First-principles data

At the MVS level, substitutional O on the C site (site 1 of 2) in hexagonal AlNb4C3 (space group P63/mmc) (O doping level: 16.7%) shows a density of states within about 0.4 eV of the Fermi energy of 0.367 states/eV per atom.
At the PBEsol level, a neutral Ni-on-Cd antisite defect in cubic CdNi4Lu (space group F-43m) (cell size N_atoms = 24) shows a density of states within about 0.4 eV of the Fermi energy of 1.113 states/eV per atom.
According to rev-vdW-DF2, substitutional Br on the Se site (site 5 of 5) in trigonal Pt2Ta2Se5Te3 (space group P3m1) (sublattice concentration 1/20) (remark: doubtful: it includes the strain energy of another functional's geometry) has a substitutional energy of 0.0 eV.
According to optB88-vdW, substitutional vanadium on the Hf site (14-fold site) in monoclinic NiHf4Ge4 (space group C2/m) (sublattice concentration 1/12) (remark: doubtful: it includes the strain energy of another functional's geometry) has a substitutional energy of 1.6 eV.
According to AM05, substitutional As on the N site in rhombohedral AlGa3N3P (space group R3m) (sublattice concentration 1/12) has a theoretical electronic gap between occupied and empty levels of 0.030 eV.
According to r²SCAN, tetragonal Cu5Ni4 (space group I4/mmm) has a volume of 11 A^3/atom.
According to HSE06, the (10-10) face of trigonal Ni7Ti5 (space group P-3m1) (8.2 Å slab) has a theoretical band gap of 0.0 eV.
According to r²SCAN, the (11-20) face of rhombohedral Ge3Si6C (space group R3m) (3.7 Å slab) has an E_vac − E_VBM of 5.3 eV.
According to PBEsol, neutral Xe at an interstitial site in tetragonal Rh2PtS4 (space group I41/amd) (cell size N_atoms = 28) has a density of states within about 0.4 eV of the Fermi energy of 0.419 states/eV per atom.
According to MACE-MPA-0 (machine-learned potential), substitutional Cr on the Mn site in Heusler GaMnCo2 (space group Fm-3m) (sublattice concentration 1/8) has a substitutional energy of 0.6 eV.
At the HSE06 level, the (110) face of orthorhombic PdRhLa2Ge4 (space group Amm2) (6.2 Å slab) shows a theoretical band gap of 0.0 eV.
At the r²SCAN level, a neutral N vacancy (next to 1 Mo, 2 Ti and 3 Zr) in Zr3TiMo2N6 (space group P-1) (36-atom cell) shows a density of states within about 0.4 eV of the Fermi energy of 0.409 states/eV per atom.
At the r²SCAN level, the (010) face of honeycomb layered Na3SbCo2O6 (4.5 Å slab) (remark: doubtful: the run may have ended in a false, metastable or unconverged electronic or spin state) shows an E_vac − E_VBM of 3.7 eV.
At the r2SCAN+rVV10 level, a neutral Co-on-In antisite defect in rhombohedral CoInF6 (space group R-3) (cell size N_atoms = 32) (remark: doubtful: the cell's symmetry or starting geometry may have kept it from a lower structure) shows a spin polarization near the Fermi level of -97.28 %.
According to SCAN, orthorhombic PbIr (space group Cmcm) has a density of states within about 0.4 eV of the Fermi energy of 0.562 states/eV per atom.
At the r²SCAN level, the (100) face of tetragonal MoNaKO2F4 (space group P4/nmm) (6.0 Å slab) shows a conduction band minimum below the vacuum level of 4.8 eV.